Computed values

With r2SCAN, we obtain for a hexagonal Ni₁₂La₂P₇(0001) slab (No. 174) (no spin) a surface energy γ of 1.3 J m-2.

Calculations on the (211) surface of Y2Zn5Si (P21/m) with r²SCAN+rVV10 yield a surface energy γ of 1.3 J m-2.

With PBEsol, we obtain for the (130) surface of Ba3Zn2Ga (C2/c) a surface energy γ of 0.5 J m-2.

With r²SCAN+rVV10, we obtain for the (112) surface of TiCu3 (Fm-3m) a surface energy γ of 2.2 J m-2.

With r²SCAN+rVV10, we obtain for a tetragonal NbBaO₂N(201) slab (No. 123) a surface energy γ of 1.1 J m-2.

Calculations on the (331) surface of LiGa (Fd-3m) with r2SCAN yield a surface energy γ of 0.7 J m-2.

With r²SCAN+rVV10, we obtain for a trigonal GdCa₂O₃(101̄3) slab (No. 164) a surface energy γ of 1.0 J m-2.

With r2SCAN, we obtain for a MAX-phase GaTa₂C(101̄0) slab a surface energy γ of 2.0 J m-2.

With r2SCAN, we obtain for a tetragonal TiZr₄N₅(310) slab (No. 87) a surface energy γ of 1.5 J m-2.

Calculations on a hexagonal Ru₃Hf₃GeAs₂(202̄1) slab (No. 189) with r2SCAN yield a surface energy γ of 1.7 J m-2.

Calculations on the (100) surface of Ca23ZnHf4O32 (Amm2) with r2SCAN yield a surface energy γ of 0.8 J m-2.

Calculations on an orthorhombic CdRbBr₃(110) slab (No. 62) with r2SCAN yield a surface energy γ of 0.2 J m-2.